Calculated properties

[DFT-r2SCAN] tetragonal Hf5IrRu4 in P4/mmm: bare intraband plasma frequency ħω_p = 4.03 eV, lowest principal unscreened plasma frequency = 3.45 eV, lowest bulk plasmon energy = 15.63 eV, fraction of incident sunlight absorbed by an opaque specimen = 47 %, fraction of daylight transmitted by a 10-nm-thick film = 26 %, spectral width of the hyperbolic regime = 0.00 eV
[DFT-r2SCAN] orthorhombic SiY2Zn3 in Pmc21: bare intraband plasma frequency ħω_p = 2.24 eV, lowest principal unscreened plasma frequency = 1.37 eV, lowest bulk plasmon energy = 14.03 eV, −ε1/ε2 at 633 nm = 0.05, fraction of incident sunlight absorbed by an opaque specimen = 45 %, fraction of daylight transmitted by a 10-nm-thick film = 28 %
[DFT-r2SCAN] Ni2TiIn in P4/mmm: bare intraband plasma frequency ħω_p = 4.10 eV, lowest principal unscreened plasma frequency = 3.06 eV, lowest bulk plasmon energy = 13.76 eV, fraction of incident sunlight absorbed by an opaque specimen = 47 %, fraction of daylight transmitted by a 10-nm-thick film = 24 %, spectral width of the hyperbolic regime = 0.00 eV
[DFT-r2SCAN] orthorhombic HfPt3Sc2 in Immm: bare intraband plasma frequency ħω_p = 3.94 eV, lowest principal unscreened plasma frequency = 2.33 eV, lowest bulk plasmon energy = 12.44 eV, fraction of incident sunlight absorbed by an opaque specimen = 44 %, fraction of daylight transmitted by a 10-nm-thick film = 25 %, spectral width of the hyperbolic regime = 0.00 eV
[DFT-r2SCAN] orthorhombic Ag2Ca3Ir in Cmmm: bare intraband plasma frequency ħω_p = 3.99 eV, lowest principal unscreened plasma frequency = 3.88 eV, lowest bulk plasmon energy = 10.82 eV, −ε1/ε2 at 633 nm = 0.93, fraction of incident sunlight absorbed by an opaque specimen = 33 %, fraction of daylight transmitted by a 10-nm-thick film = 39 %
[DFT-r2SCAN] tetragonal Cu5Pd2Pt in I4/mmm: bare intraband plasma frequency ħω_p = 5.30 eV, lowest principal unscreened plasma frequency = 5.11 eV, −ε1/ε2 at 633 nm = 0.61, fraction of incident sunlight absorbed by an opaque specimen = 31 %, fraction of daylight transmitted by a 10-nm-thick film = 27 %, spectral width of the hyperbolic regime = 0.00 eV
[DFT-r2SCAN] Sc5Ir4Au in P4/mmm: bare intraband plasma frequency ħω_p = 4.46 eV, lowest principal unscreened plasma frequency = 4.30 eV, lowest bulk plasmon energy = 12.40 eV, −ε1/ε2 at 633 nm = 0.77, fraction of incident sunlight absorbed by an opaque specimen = 38 %, fraction of daylight transmitted by a 10-nm-thick film = 43 %
[DFT-r2SCAN] V3Cr2Ru in P4/mmm: bare intraband plasma frequency ħω_p = 4.86 eV, lowest principal unscreened plasma frequency = 4.36 eV, lowest bulk plasmon energy = 10.49 eV, fraction of incident sunlight absorbed by an opaque specimen = 40 %, fraction of daylight transmitted by a 10-nm-thick film = 10 %, spectral width of the hyperbolic regime = 0.00 eV
[DFT-r2SCAN] cubic FeGeMn2 in F-43m: bare intraband plasma frequency ħω_p = 2.49 eV, fraction of incident sunlight absorbed by an opaque specimen = 46 %, fraction of daylight transmitted by a 10-nm-thick film = 21 %, ⟨ε2^inter⟩ (800–2500 nm) = 35
[r²SCAN+rVV10] BaAg2BiSb in P4/nmm: bare intraband plasma frequency ħω_p = 4.17 eV, lowest principal unscreened plasma frequency = 1.35 eV, lowest bulk plasmon energy = 1.67 eV, energy width of the transparent range above the plasmon = 0.00 eV, fraction of incident sunlight absorbed by an opaque specimen = 50 %, fraction of daylight transmitted by a 10-nm-thick film = 30 %
[DFT-r2SCAN] La2Zn3Sn3 in Pmmm: bare intraband plasma frequency ħω_p = 4.93 eV, lowest principal unscreened plasma frequency = 4.44 eV, lowest bulk plasmon energy = 13.10 eV, −ε1/ε2 at 633 nm = 0.62, fraction of incident sunlight absorbed by an opaque specimen = 30 %, fraction of daylight transmitted by a 10-nm-thick film = 22 %
[DFT-r2SCAN] cubic Al3CZr3 in Fd-3m: bare intraband plasma frequency ħω_p = 2.19 eV, lowest bulk plasmon energy = 16.73 eV, fraction of incident sunlight absorbed by an opaque specimen = 46 %, fraction of daylight transmitted by a 10-nm-thick film = 25 %, ⟨ε2^inter⟩ (800–2500 nm) = 34
[DFT-r2SCAN] tetragonal InSr in I4/mmm: bare intraband plasma frequency ħω_p = 3.42 eV, lowest principal unscreened plasma frequency = 2.55 eV, lowest bulk plasmon energy = 10.32 eV, −ε1/ε2 at 633 nm = 0.41, fraction of incident sunlight absorbed by an opaque specimen = 39 %, fraction of daylight transmitted by a 10-nm-thick film = 32 %
[DFT-r2SCAN] Ag3In in I4/mmm: bare intraband plasma frequency ħω_p = 7.94 eV, lowest principal unscreened plasma frequency = 7.63 eV, −ε1/ε2 at 633 nm = 1.9, fraction of incident sunlight absorbed by an opaque specimen = 16 %, fraction of daylight transmitted by a 10-nm-thick film = 35 %, spectral width of the hyperbolic regime = 0.00 eV
[r²SCAN+rVV10] Ag3TeSe2 in C2/m: bare intraband plasma frequency ħω_p = 2.51 eV, lowest principal unscreened plasma frequency = 1.45 eV, lowest bulk plasmon energy = 11.77 eV, fraction of incident sunlight absorbed by an opaque specimen = 63 %, fraction of daylight transmitted by a 10-nm-thick film = 48 %, spectral width of the hyperbolic regime = 0.00 eV
[r²SCAN+rVV10] orthorhombic Bi4SbSr2 in Fmmm: bare intraband plasma frequency ħω_p = 5.88 eV, lowest principal unscreened plasma frequency = 4.86 eV, lowest bulk plasmon energy = 12.08 eV, −ε1/ε2 at 633 nm = 2.1, fraction of incident sunlight absorbed by an opaque specimen = 22 %, fraction of daylight transmitted by a 10-nm-thick film = 43 %
[DFT-r2SCAN] orthorhombic AgAu2Ba3 in Cmmm: bare intraband plasma frequency ħω_p = 4.90 eV, lowest principal unscreened plasma frequency = 4.49 eV, lowest bulk plasmon energy = 8.96 eV, fraction of incident sunlight absorbed by an opaque specimen = 49 %, fraction of daylight transmitted by a 10-nm-thick film = 50 %, spectral width of the hyperbolic regime = 0.00 eV
[r²SCAN+rVV10] rhombohedral La2PSr in R-3m: bare intraband plasma frequency ħω_p = 1.83 eV, lowest principal unscreened plasma frequency = 1.15 eV, lowest bulk plasmon energy = 10.12 eV, −ε1/ε2 at 633 nm = 0.27, fraction of incident sunlight absorbed by an opaque specimen = 56 %, fraction of daylight transmitted by a 10-nm-thick film = 61 %
[DFT-r2SCAN] hexagonal Ni12P7Sc2 in P-6: bare intraband plasma frequency ħω_p = 1.80 eV, lowest principal unscreened plasma frequency = 1.19 eV, lowest bulk plasmon energy = 20.56 eV, fraction of incident sunlight absorbed by an opaque specimen = 46 %, fraction of daylight transmitted by a 10-nm-thick film = 31 %, spectral width of the hyperbolic regime = 0.00 eV
[DFT-r2SCAN] monoclinic Ca4CuIn in C2/c: bare intraband plasma frequency ħω_p = 2.45 eV, lowest principal unscreened plasma frequency = 2.35 eV, lowest bulk plasmon energy = 10.13 eV, −ε1/ε2 at 633 nm = 0.96, fraction of incident sunlight absorbed by an opaque specimen = 35 %, fraction of daylight transmitted by a 10-nm-thick film = 44 %
[DFT-r2SCAN] Th2Zn in I4/mcm: bare intraband plasma frequency ħω_p = 4.31 eV, lowest principal unscreened plasma frequency = 3.88 eV, lowest bulk plasmon energy = 13.62 eV, −ε1/ε2 at 633 nm = 0.83, fraction of incident sunlight absorbed by an opaque specimen = 24 %, fraction of daylight transmitted by a 10-nm-thick film = 14 %
[DFT-r2SCAN] Hf2C in P-3m1: bare intraband plasma frequency ħω_p = 3.99 eV, lowest principal unscreened plasma frequency = 2.89 eV, lowest bulk plasmon energy = 17.59 eV, fraction of incident sunlight absorbed by an opaque specimen = 53 %, fraction of daylight transmitted by a 10-nm-thick film = 46 %, spectral width of the hyperbolic regime = 0.00 eV
[DFT-r2SCAN] hexagonal Al13Pt9Sr4 in P-6m2: bare intraband plasma frequency ħω_p = 3.77 eV, lowest principal unscreened plasma frequency = 2.26 eV, lowest bulk plasmon energy = 15.09 eV, −ε1/ε2 at 633 nm = 0.62, fraction of incident sunlight absorbed by an opaque specimen = 31 %, fraction of daylight transmitted by a 10-nm-thick film = 31 %
[DFT-r2SCAN] tetragonal CrNPtTi2 in P4/mmm: bare intraband plasma frequency ħω_p = 3.29 eV, lowest bulk plasmon energy = 11.16 eV, fraction of incident sunlight absorbed by an opaque specimen = 47 %, fraction of daylight transmitted by a 10-nm-thick film = 22 %, ⟨ε2^inter⟩ (800–2500 nm) = 26
[DFT-r2SCAN] tetragonal Ir4ScY3 in P4/mmm: bare intraband plasma frequency ħω_p = 5.34 eV, lowest principal unscreened plasma frequency = 4.79 eV, lowest bulk plasmon energy = 11.65 eV, −ε1/ε2 at 633 nm = 0.88, fraction of incident sunlight absorbed by an opaque specimen = 36 %, fraction of daylight transmitted by a 10-nm-thick film = 45 %
[DFT-r2SCAN] hexagonal Ca2In3Mg6 in P-62m: bare intraband plasma frequency ħω_p = 3.93 eV, lowest principal unscreened plasma frequency = 3.29 eV, lowest bulk plasmon energy = 10.88 eV, −ε1/ε2 at 633 nm = 0.65, fraction of incident sunlight absorbed by an opaque specimen = 30 %, fraction of daylight transmitted by a 10-nm-thick film = 26 %
[DFT-r2SCAN] orthorhombic IrNi2Zn in Cmmm: bare intraband plasma frequency ħω_p = 4.85 eV, lowest principal unscreened plasma frequency = 4.15 eV, lowest bulk plasmon energy = 15.71 eV, −ε1/ε2 at 633 nm = 0.58, fraction of incident sunlight absorbed by an opaque specimen = 31 %, fraction of daylight transmitted by a 10-nm-thick film = 22 %
[DFT-r2SCAN] orthorhombic AuCuZn2 in Pmmn: bare intraband plasma frequency ħω_p = 8.73 eV, lowest principal unscreened plasma frequency = 8.47 eV, lowest bulk plasmon energy = 12.51 eV, −ε1/ε2 at 633 nm = 2.0, fraction of incident sunlight absorbed by an opaque specimen = 19 %, fraction of daylight transmitted by a 10-nm-thick film = 43 %
[DFT-r2SCAN] monoclinic Mg2Pd5Pt5 in C2/m: bare intraband plasma frequency ħω_p = 4.38 eV, lowest principal unscreened plasma frequency = 2.83 eV, −ε1/ε2 at 633 nm = 0.63, fraction of incident sunlight absorbed by an opaque specimen = 28 %, fraction of daylight transmitted by a 10-nm-thick film = 21 %, spectral width of the hyperbolic regime = 0.00 eV
[DFT-r2SCAN] hexagonal Nb3S6Sn in P63/mcm: bare intraband plasma frequency ħω_p = 2.24 eV, lowest principal unscreened plasma frequency = 0.55 eV, lowest bulk plasmon energy = 20.33 eV, fraction of incident sunlight absorbed by an opaque specimen = 66 %, fraction of daylight transmitted by a 10-nm-thick film = 39 %, spectral width of the hyperbolic regime = 0.18 eV
[DFT-r2SCAN] Ag4ZnAl2 in R-3m: bare intraband plasma frequency ħω_p = 7.87 eV, lowest principal unscreened plasma frequency = 7.37 eV, −ε1/ε2 at 633 nm = 1.5, fraction of incident sunlight absorbed by an opaque specimen = 22 %, fraction of daylight transmitted by a 10-nm-thick film = 37 %, spectral width of the hyperbolic regime = 0.00 eV
[DFT-r2SCAN] monoclinic Ag5Pt6 in C2/m: bare intraband plasma frequency ħω_p = 4.44 eV, lowest principal unscreened plasma frequency = 3.11 eV, lowest bulk plasmon energy = 23.06 eV, −ε1/ε2 at 633 nm = 0.65, fraction of incident sunlight absorbed by an opaque specimen = 30 %, fraction of daylight transmitted by a 10-nm-thick film = 24 %